Simulation summary

HISS gives a vacant As site close to the coherent, pseudomorphic In0.5Al0.5As/In0.5Ga0.5As(001) interface (In0.5Ga0.5As side of interface 1, d = 6.6 Å, NN = 2 Ga + 2 In) (remark: one site in one model; a metastable level in HSE06; the same calculation in HSE06 missed its lab check) a (+3/+2) charge transition level above the VBM of In0.5Ga0.5As of 0.17 eV.
r²SCAN+rVV10 gives a monolayer of ZrS2 atop a polar Al2Se3 monolayer isostructural with α-In2Se3 (1×1 on 1×1, polar layer lattice-matched by strain and polarized toward ZrS2, contact on its tetrahedral side) (remark: not checked against measurements; rough, as the gap is nearly or fully closed) a valence band edge relative to the vacuum level above the top surface (at 0.20 of the distance from Γ to M) of -5.309 eV, a layer 1 character of the valence-band maximum (bottom layer = 1) of 100 %, a layer 2 character of the valence-band maximum (bottom layer = 1) of 0.00 %, an energy of the conduction band bottom at M with the top-side vacuum level set to zero of -5.308 eV, a layer-projected weight of the conduction band minimum (CBM) on layer 1 from the bottom of 1 % and a layer-projected weight of the conduction band minimum (CBM) on layer 2 from the bottom of 99 %.
rev-vdW-DF2 predicts that surface-bound Al(CH3CH(CH2)CH3)Cl on the aluminum/ruthenium-terminated (110) facet of RuAl (remark: this method missed its lab check) has a formation energy referenced to solid Al and gas-phase CH4, HCl and H2 of -0.64 eV.
harmonic transition-state theory on optB88-vdW//rev-vdW-DF2 gives H2(ads) → 2 H(ads) on Ir(111) with 5.8 preadsorbed I atoms per nm² (slab area 1.03 × 10⁻¹⁴ cm² per cell) (remark: the same calculation in rev-vdW-DF2 missed its lab check on clean surfaces' barriers; an adsorbed state may be short-lived; only a state on top of the layer, and a chemisorbed one may have been missed; no saddle, as the path falls straight to the products) a log₁₀ of the forward rate constant k_f (s⁻¹) at 200 °C of 10.2, a log₁₀ of the forward rate constant k_f (s⁻¹) at 300 °C of 10.2 and a log₁₀ of the forward rate constant k_f (s⁻¹) at 400 °C of 10.3.
hybrid DFT (HSE06) gives Mn on Al's site in wurtzite AlN (P63mc) (charge +2, spin 1, about C3v symmetry, nucleus: Al with 4 N at 1.89 Å, 5.02 Å from the atom with the most spin) (remark: the isotropic part lacks core polarization) a ²⁷Al Fermi contact coupling A_iso of -0.64 MHz and a ²⁷Al anisotropic hyperfine constant b (A∥ = a + 2b) of 0.15 MHz.
HSE06//r²SCAN+rVV10 predicts that the reaction HF(g) → F(surface) + 1/2 H2(g) on clean GaN(10-10) surface after uptake of 8.1 F atoms/nm² (periodic surface cell, 0.99 nm² in area) (remark: not checked against measurements; a rebuilt layer, which a real surface needn't reach) has a ΔE_r averaged over coverage from 0 to this value of -0.53 eV.
r²SCAN on r²SCAN+rVV10 geometries predicts that a C atom (in C2H3O2; bonded to 2 O and C) of reacted acetic acid (split into C2H3O2 (on Hf) and H (on O)) on bare amorphous HfO2 (coverage 0.84 per nm²) (remark: one small patch, and a learned potential made the glass; other products may be lower; less sure, as electrons probably drifted into a level that the hole pulls down) has a final-state partial charge on C from Bader analysis, including the charge of the core hole of 0.50 e and a change in adsorbate Bader electron population from the ground state to the core-hole state (overestimates electron transfer) of 0.22.
DFT (PBEsol) gives Ti5Si3 (P6_3/mcm) (Mn5Si3 prototype, [10-10] tensile loading, all other stresses zero) (remark: past the first instability in r2SCAN) a true stress at 20% tensile strain of 28.8 GPa, a true stress at 22.5% tensile strain of 29.8 GPa, a true stress at 25% tensile strain of 29.9 GPa, a true stress at 26.2% tensile strain of 29.7 GPa and a true stress at 27.5% tensile strain of 28.0 GPa.
hybrid DFT (HSE06) gives Zr on In's site next to a vacancy of In in bixbyite In2O3 (Ia-3) (charge -1, spin 1/2, on the In site with 6 O at a mean 2.18 Å and the In site with 6 O at a mean 2.19 Å, about C1 symmetry, nucleus: O with 3 In at 2.16 to 2.30 Å, with the most spin) (remark: this charge is never the stable one) a smallest-magnitude principal value of the ¹⁷O hyperfine tensor of 84.1 MHz, a principal component of A(¹⁷O) with the second-largest magnitude of 84.7 MHz, a principal component of A(¹⁷O) with the largest absolute value of -302 MHz and a core spin-polarisation contribution to A_iso(¹⁷O) of 111 MHz.
DD-r²SCAN predicts that the carbon-copper pair (C_O–Cu_i) in alpha-quartz SiO2 (total magnetic moment 0 μB for q = +3 and 1 μB for q = +2, metastable configuration at q = +2) (remark: the same atoms are lower as another defect; a lower electronic state was found; the pair isn't bound at some charges; an unsure charge correction; such values missed their lab check) has an E_em for electron capture at q = +3 (vertical, if radiative) of 6.05 eV, a vertical photoionization energy for electron emission from charge state +2 of 9.68 eV, a vertical emission energy for radiative capture of a hole by the defect in charge state +2 of 0.90 eV and a vertical optical transition energy for hole ionization at q = +3 of 4.53 eV.
r²SCAN with half a core hole gives an O atom (neighbours Ga at 1.81 Å (which has 4 O), Zn at 1.98 Å (5 O), In at 2.09 Å (5 O); 2.96 Å from the defect) at an O vacancy (charge +2; the missing O was bonded to 3 In and 1 Ga; nearest metals Ga at 2.1 Å, In at 2.3 Å, In at 2.4 Å, In at 2.8 Å and Zn at 2.9 Å) in amorphous indium gallium zinc oxide with an atomic ratio of In:Ga:Zn = 3:2:1 (broadening width 1 eV, energies corrected to reproduce the experimental peak in ZnO) (remark: not checked against measurements; a learned potential made the glass; includes a lasting rearrangement of the glass) a σ_peak (O K-edge absorption, 1st of 2 peaks) of 1.04 Mb and an O K-edge XAS peak cross-section (peak 2 of 2) of 0.91 Mb.
hybrid DFT (HSE06) gives the nitrogen-vacancy pair (NO–VO) in alpha-Al2O3 (R-3c) (total magnetic moment 0 μB for q = +3 and 1 μB for q = +2, metastable configuration at q = +3) (remark: a lower electronic state was found; such values missed their lab check) an E(q = +3, R_eq of q = +2) − E(q = +3, R_eq of q = +3) of 2.11 eV and an E(q = +2, R_eq of q = +3) − E(q = +2, R_eq of q = +2) of 4.47 eV.
DFT (PBEsol) predicts that the band of the S-H stretch of hydrogen-bonded SH2 bonded to Zn (one mode per cell) at the reacting site after the step S-H* + HfCl4 → S-HfCl3* + HCl on (110) face of zinc-blende ZnS covered with one H2S per outermost zinc atom, with one in three molecules dissociated into SH and H (computational cell 1.2 nm² in area) (remark: the product may have lower forms) has a ν̃_harm of 1967 cm⁻¹.
PBEsol on rescaled r²SCAN geometries predicts that a free-standing 0.65 nm diameter [0001] nanowire of Ta2N (P-3m1) (12 atoms per repeat, as Ta8N4) has a DOS at E_F of 0.949 states/(eV atom).
harmonic transition-state theory on optB88-vdW//rev-vdW-DF2 predicts that the splitting of surface-bound CH3OH into surface-bound CH3O and H on the rhodium (111) surface already carrying 1.9 cyclopentadienyl ligands per square nanometer (slab area 1.57 × 10⁻¹⁴ cm² per cell) (remark: the same calculation in rev-vdW-DF2 missed its lab check on clean surfaces' barriers; any barrier to entering the layer is left out) has a log10 of the probability of reaction per impinging gas molecule at 300 °C, provided the layer does not block it of -3.1.
HSE06 ΔSCF predicts that a Si atom (bonded to 1 O at 1.66 Å and 2 C at 1.88 Å; 1.8 Å from the defect's centre; 0.9 Å into the 4H-SiC from the interface at the Si face (0001) of 4H-SiC) at a C vacancy (charge 0; 1.3 Å into the 4H-SiC from the interface at the Si face (0001) of 4H-SiC) in a stack of 4H-SiC with SiO2 films on its polar faces (remark: atoms' shifts narrowly missed their lab check; one small model of the interface; atoms move off their sites; the frozen core made Si's shifts 12% too large in test molecules) has a XPS binding-energy shift of Si 2p from the same atom's defect-free value of -0.23 eV.